DFT results

magnesium cadmium zinc sulfide Mg6CdZnS8 (space group P4/mmm) / MACE-MPA-0 (machine-learned potential) / incompressibility: 72 GPa